At the DFT-PBEsol level, CaN2 (calcium diazenide) (space group I4/mmm, #139) shows a density of states within about 0.2 eV of the Fermi level of 0.448 states/eV per atom and a mean Fermi velocity of 5.439 10⁵ m/s. At the DFT-PBEsol level, a free-standing 2D crystal of CrCl3 (chromium(III) chloride) shows a mean in-plane Young's modulus of the sheet of 35.73 N/m and a largest spin moment on one atom of 2.697 μB. At the DFT (LDA) level, a free-standing 2D crystal of MoS3Se3W2 (space group Cm, #8) (2L) (remark: doubtful) shows an ionization potential of 4.89 eV. According to DFT-PBE, neutral antisite Fe on the Mg sublattice (Fe_Mg) (site 3 of 3) in magnesium cadmium iron oxide (Mg6CdFeO8) (space group P4/mmm, #123) (calculated in a cell of 32 atoms) has a density of states within about 0.4 eV of the Fermi level of 0.184 states/eV per atom, a spin polarisation near the Fermi level of -92.97 %, a net spin moment of the cell of 12 μB and a largest spin moment on one atom of 3.608 μB.